- trigonal ZnSiN$_2$ [P3m1, trigonal]: DFT-PBEsol (remark: doubtful) static dielectric constant 10.6